Simulation summary

Formula  Space group  Method  E_form [eV atom⁻¹]
Ba2SrMg3O6  #5  PBEsol  -2.64